HSE06 run on CrMoNi8 (P4/m) finished: near-Fermi-level density of states (DOS, window half-width ≈ 0.2 eV) = 0.626 states/eV per atom
PBEsol run on LaScNi2Sn2 (P-3m1), +1.5% shear strain between [11-20] and [0001] finished: near-Fermi-level density of states (DOS, window half-width ≈ 0.2 eV) = 0.491 states/eV per atom, strain energy E_s = 0.704 meV per atom, shear stress τ = 0.742 GPa
HSE06 run on RaSrF2 (R-3m) finished: near-Fermi-level density of states (DOS, window half-width ≈ 0.2 eV) = 0.186 states/eV per atom, ⟨v_F⟩ = 3.196 10⁵ m/s, VRH shear modulus G = 15.02 GPa, E_VRH = 39.01 GPa, elastic modulus C11 = 53.23 GPa, elastic modulus C12 = 23.48 GPa
HISS+SOC run on rock-salt HfC (Fm-3m), +3% biaxial strain in the (111) plane finished: near-Fermi-level density of states (DOS, window half-width ≈ 0.2 eV) = 0.094 states/eV per atom, strain energy E_s = 39.47 meV per atom, mean biaxial stress (tension positive) = 16.31 GPa